Computed values

crystal	symmetry	method	remark	mixing energy relative to ZrTe and ZrSe in the P-6m2 structure [meV/atom]
Zr3TeSe2	R32, No. 155	DFT (LDA)	doubtful: it includes the strain energy of another functional's geometry	49.21